DFT results

1. Lu1 O9 Ta3 (space group P2_1/m, monoclinic): DFT-HSE06 net magnetic moment μ 0.0 μB per atom
2. Ga3 Ge1 Zr4 (space group Pmm2, orthorhombic): DFT-r2SCAN net magnetic moment μ 0.0 μB per atom
3. K2U7O22 (space group Pbam): DFT-r2SCAN (remark: the magnetic order is undecided) net magnetic moment μ 0.0 μB per atom
4. HfNbGaC (space group P63mc): DFT-r2SCAN net magnetic moment μ 0.0 μB per atom